Computed values

With HSE06 on r²SCAN geometries, we obtain for an O atom (bonded to 1 In, 1 Ga and 1 Zn; 3.66 Å from the defect) (the higher in coupling of 2 such) at interstitial H (charge +1; as a hydroxyl; nearest metals Ga at 2.5 Å, Zn at 2.5 Å, Zn at 2.7 Å, Ga at 2.7 Å and Ga at 2.8 Å) in amorphous InGaZnO4 (remark: such values missed their lab check; a learned potential made the glass; includes a lasting rearrangement of the glass) a ¹⁷O NMR quadrupolar coupling parameter C_Q of 5.55 MHz.